Within the study of a defect in HSE06 (with r2SCAN's lattice and size correction), Ni on Ge's site in ZnAl2GeN4 (I-42m) is found to have a defect's donor level by HSE06, below the conduction-band bottom of 3.61 eV, a defect's acceptor level by HSE06, above the valence-band top of 1.26 eV and a defect's deepest level by HSE06, from the nearer band edge of 1.26 eV.

Within the study of a defect in HSE06 (with r2SCAN's lattice and size correction), H in an interstitial position (H_i) in cubic cesium titanium iodide is found to have a defect's donor level by HSE06, below the conduction-band bottom of 1.07 eV, a defect's deepest level by HSE06, from the nearer band edge of 0.83 eV and a formation energy of interstitial H⁺ at the valence-band top, from H2 gas, by HSE06 of 0.42 eV.

Within the study of a defect in HSE06 (with r2SCAN's lattice and size correction), the O vacancy (VO) in lanthanum stannate pyrochlore is found to have a defect's donor level by HSE06, below the conduction-band bottom of 1.53 eV and a distance of the anion vacancy's deepest level from a band edge, by HSE06 of 1.53 eV.

H in an interstitial position (H_i) in Be2Zn2MgTe5 (#5) was studied in the study of a defect in HSE06 (with r2SCAN's lattice and size correction), where its defect's donor level by HSE06, below the conduction-band bottom equals 1.92 eV, its defect's acceptor level by HSE06, above the valence-band top equals 0.99 eV, its defect's deepest level by HSE06, from the nearer band edge equals 0.99 eV and its formation energy of interstitial H⁺ at the valence-band top, from H2 gas, by HSE06 equals 1.04 eV.